Simulation summary

Within DFT (r2SCAN), rhombohedral Ca1 Ga2 Mg2 P4 (space group #166) is found to have a ρ_calc of 3.03 g/cc and an atomization energy per atom of 3.43 eV per atom.